## carbon substituting for oxygen near the interface of amorphous Al2O3 on amorphous InGaZn4O7, in the amorphous Al2O3, 0.3 Å away from interface 1
HISS results
remark: one site in one model; shallow levels aren't counted; includes a wider rearrangement of the stack; its depth differs with its charge
stable charge with the Fermi level at the VBM of amorphous InGaZn4O7: 6 e
stable charge with the Fermi level at the CBM of amorphous InGaZn4O7: -2 e

## interstitial F near the interface of amorphous HfO2 on amorphous InGaZn4O7, 0.4 Å into the amorphous InGaZn4O7 from interface 2, bonded to 2 Hf at charge +1, bonded to 1 Hf at charge -1
HSE06 results
remark: one site in one model; shallow levels aren't counted; includes a wider rearrangement of the stack; the defect moves or rebonds away from this site; its depth differs with its charge
stable charge with the Fermi level at the VBM of amorphous InGaZn4O7: 1 e
stable charge with the Fermi level at the CBM of amorphous InGaZn4O7: -1 e